| crystal | space group | case | functional | remark | result |
|---|---|---|---|---|---|
| monoclinic ZrO₂ | No. 14 | Al_{Zr}–v_{O} complex, charge 0, spin 1/2, on the O site with 3 Zr at a mean 2.09 Å, about C1 symmetry, nucleus: O with 1 Al at 1.85 Å and 2 Zr at 2.05 to 2.17 Å, 4.1 Å from the atom with the most spin | DD-PBE0 on HSE06 geometries | - | isotropic hyperfine interaction with the oxygen-17 nucleus -7.99 MHz; ¹⁷O anisotropic HFCC A_aniso (A∥ = A_iso + 2A_aniso) -1.11 MHz; ¹⁷O quadrupolar coupling constant CQ -1.35 MHz; spin density integrated over the atom's Voronoi cell 0.021 electrons |
| HfO2 | Pca21 | Ta on Hf's site next to Zr on Hf's site, charge 0, spin 1/2, about C1 symmetry, nucleus: O with 1 Ta at 2.02 Å, 1 Zr at 2.14 Å and 1 Hf at 2.15 Å, 2.02 Å from the atom with the most spin | HSE06 hybrid DFT | the electron may be partly the host's own | isotropic hyperfine interaction with the oxygen-17 nucleus 3.76 MHz; ¹⁷O anisotropic HFCC A_aniso (A∥ = A_iso + 2A_aniso) -2.85 MHz; ¹⁷O quadrupolar coupling constant CQ 2.48 MHz; asymmetry parameter of the electric-field-gradient (EFG) tensor 0.31; spin density integrated over the atom's Voronoi cell 0.036 electrons; PAW-sphere s spin population of the atom -0.001 electrons |
| alpha-Al₂O₃ | No. 167 | Ge_{Al}–Zn_{Al} complex, charge +1, spin 1/2, about C1 symmetry, nucleus: O with 3 Al at 1.86 to 1.95 Å and 1 Zn at 1.92 Å, 3.93 Å from the atom with the most spin | r2SCAN on HSE06 geometries | in a test radical the isotropic part was over 25% off the all-electron value | isotropic hyperfine interaction with the oxygen-17 nucleus -28.2 MHz; ¹⁷O anisotropic HFCC A_aniso (A∥ = A_iso + 2A_aniso) -26.5 MHz |
| rutile GeO2 | P42/mnm | Rh on Ge's site, charge +1, spin 1, about D2h symmetry, nucleus: O with 2 Ge at 1.90 to 1.91 Å and 1 Rh at 1.92 Å, 1.92 Å from the atom with the most spin, mean of 2 alike | DD-PBE0 on HSE06 geometries | - | isotropic hyperfine interaction with the oxygen-17 nucleus -3.09 MHz; ¹⁷O anisotropic HFCC A_aniso (A∥ = A_iso + 2A_aniso) -7.50 MHz; ¹⁷O quadrupolar coupling constant CQ 7.17 MHz; spin density integrated over the atom's Voronoi cell 0.104 electrons |
| rutile SnO$_2$ | - | Re at the Sn position, charge +2, spin 1/2, about D2h symmetry, nucleus: O with 1 Re at 1.94 Å and 2 Sn at 2.14 to 2.17 Å, 1.94 Å from the atom with the most spin, mean of 4 alike | PBEsol on HSE06 geometries | - | isotropic hyperfine interaction with the oxygen-17 nucleus -4.02 MHz; ¹⁷O anisotropic HFCC A_aniso (A∥ = A_iso + 2A_aniso) -4.95 MHz; ¹⁷O quadrupolar coupling constant CQ 3.29 MHz; spin density integrated over the atom's Voronoi cell 0.040 electrons |
| HfZrO₄ | No. 7 | W_{Hf}–Hᵢ complex, polar orthorhombic phase, Hf and Zr in alternate (001) planes, charge +1, spin 1, about C1 symmetry, nucleus: O with 1 W at 2.07 Å, 2 Zr at 2.15 to 2.28 Å and 1 Hf at 2.23 Å, 2.07 Å from the atom with the most spin | DD-PBE0 on HSE06 geometries | - | isotropic hyperfine interaction with the oxygen-17 nucleus 1.00 MHz; ¹⁷O anisotropic HFCC A_aniso (A∥ = A_iso + 2A_aniso) 2.26 MHz; spin density integrated over the atom's Voronoi cell 0.070 electrons |
| C-type Y₂O₃ | - | Al_{Y}–Si_{Y} complex, charge 0, spin 1/2, on the Y site with 6 O at a mean 2.28 Å and the Y site with 6 O at a mean 2.28 Å, about C1 symmetry, nucleus: O with 4 Y at 2.22 to 2.37 Å, 2.37 Å from the atom with the most spin | HSE06 hybrid DFT | this charge is never the stable one | isotropic hyperfine interaction with the oxygen-17 nucleus -16.8 MHz; ¹⁷O anisotropic HFCC A_aniso (A∥ = A_iso + 2A_aniso) -3.00 MHz; ¹⁷O quadrupolar coupling constant CQ -0.94 MHz; asymmetry parameter of the electric-field-gradient (EFG) tensor 0.43; spin density integrated over the atom's Voronoi cell 0.059 electrons; PAW-sphere s spin population of the atom 0.002 electrons |
| rutile TiO₂ | No. 136 | Ru_{Ti} center, charge -1, spin 1/2, about D2h symmetry, nucleus: O with 2 Ti at 1.93 to 1.94 Å and 1 Ru at 2.00 Å, 2.0 Å from the atom with the most spin, mean of 2 alike | HSE06 hybrid DFT | - | isotropic hyperfine interaction with the oxygen-17 nucleus 2.02 MHz; ¹⁷O anisotropic HFCC A_aniso (A∥ = A_iso + 2A_aniso) -5.97 MHz; ¹⁷O quadrupolar coupling constant CQ -3.07 MHz; asymmetry parameter of the electric-field-gradient (EFG) tensor 0.30; spin density integrated over the atom's Voronoi cell 0.040 electrons; Np↑ − Np↓ in the atom's PAW sphere 0.021 electrons |
| sinoite (Si₂N₂O) | - | P_{Si}–P_{Si} complex, charge -1, spin 1/2, about C1 symmetry, nucleus: O with 1 P at 1.62 Å and 1 Si at 1.64 Å, 1.62 Å from the atom with the most spin | DD-PBE0 on HSE06 geometries | this charge is never the stable one | isotropic hyperfine interaction with the oxygen-17 nucleus -16.4 MHz; ¹⁷O anisotropic HFCC A_aniso (A∥ = A_iso + 2A_aniso) -13.9 MHz; ¹⁷O quadrupolar coupling constant CQ -5.59 MHz; spin density integrated over the atom's Voronoi cell 0.087 electrons |
| hexagonal La₂O₃ | - | Mn_{La} center, charge +1, spin 3/2, about Cs symmetry, nucleus: O with 1 Mn at 1.76 Å and 3 La at 2.41 to 2.44 Å, 1.76 Å from the atom with the most spin | PBEsol on HSE06 geometries | this charge is never the stable one | isotropic hyperfine interaction with the oxygen-17 nucleus -0.94 MHz; ¹⁷O anisotropic HFCC A_aniso (A∥ = A_iso + 2A_aniso) 5.54 MHz; ¹⁷O quadrupolar coupling constant CQ -5.32 MHz; spin density integrated over the atom's Voronoi cell 0.071 electrons |
| α-quartz SiO₂ | No. 154 | Mg_{Si}–S_{O} complex, charge -1, spin 1/2, about C1 symmetry, nucleus: O with 2 Si at 1.61 to 1.62 Å, 3.17 Å from the atom with the most spin | PBEsol on HSE06 geometries | - | isotropic hyperfine interaction with the oxygen-17 nucleus -10.9 MHz; ¹⁷O anisotropic HFCC A_aniso (A∥ = A_iso + 2A_aniso) -2.96 MHz; ¹⁷O quadrupolar coupling constant CQ -5.22 MHz; spin density integrated over the atom's Voronoi cell 0.026 electrons |